Calculations on a Mg atom (in HMgO; bonded to O, and to 3 O of the surface) of the adsorbed product of the step O-Mg(C5H5)* + H2O → O-Mg(OH)* + CpH (earlier: MgCp2 binds at O-H and loses Cp as CpH) on low-cristobalite SiO₂ (101) facet terminated by single silanols at 4.9/nm² (coverage 0.61 × 10¹⁴ cm⁻²) with r2SCAN+rVV10 (remark: the product may have lower forms) yield a Mg–O bond length of 1.84 Å, a minimum Mg–O bond distance to the substrate of 1.85 Å, a longest Mg–O bond length to the surface of 2.30 Å and a height relative to the topmost heavy atom of the surface before adsorption of 0.4 Å.